Computed values

When a defect pair of Al substituting for Ge and Al substituting for Ge in α-quartz germanium oxide (charge -1, spin 1/2, about C1 symmetry, nucleus: Ge with 4 O at 1.71 to 1.76 Å, 3.97 Å from the atom with the most spin) is calculated with HSE06 (remark: the isotropic part lacks core polarization), the isotropic ⁷³Ge hyperfine constant is 1.27 MHz and the b(⁷³Ge) (hyperfine tensor with A∥ = a + 2b) is -0.08 MHz. When Hg substituting for Si in zincblende Si0.5Ge0.5 (an ordered alloy, charge -1, spin 1/2, about Cs symmetry, nucleus: Ge with 4 Si at 2.40 to 2.41 Å, 3.82 Å from the atom with the most spin, mean of 2 alike) is calculated with PBEsol on HSE06 geometries (remark: sensitive to the k-mesh; the isotropic part lacks core polarization), the isotropic ⁷³Ge hyperfine constant is -7.23 MHz and the b(⁷³Ge) (hyperfine tensor with A∥ = a + 2b) is -1.81 MHz. We ran PBEsol on HSE06 geometries on Nb on Ge's site in diamond-cubic Ge (space group Fd-3m) (at the measured lattice, charge -1, spin 1, about Td symmetry, nucleus: Ge with 3 Ge at 2.44 Å and 1 Nb at 2.53 Å, 2.53 Å from the atom with the most spin, mean of 4 alike) (remark: the isotropic part lacks core polarization) and found that its isotropic ⁷³Ge hyperfine constant is 13.3 MHz and its b(⁷³Ge) (hyperfine tensor with A∥ = a + 2b) is 0.34 MHz.